DFT results

| Compound | Space group | Theory | E_f [eV atom⁻¹] |
|---|---|---|---|
| Y2InAs | Cmcm | r2SCAN+rVV10 | -1.19 |